Simulation summary

## bare (110) surface of rutile TiO2, ligand transfer O* + Hacnac → O-H* + acnac* (acnac = 4-iminopent-2-en-2-olate), which hands acnac to a top Ti atom (originally bonded to 5 O), periodic surface cell, 1.15 nm² in area
r2SCAN+rVV10 results
remark: sensitive to the slab's thickness
O-Ti separation at the saddle point (bond formed in the reaction): 1.98 Å
H-O separation at the saddle point (bond formed in the reaction): 1.21 Å
hydrogen-nitrogen distance in the transition-state geometry, for the bond that breaks: 1.29 Å
ν_imag of the transition state (lower bound): 1009 1/cm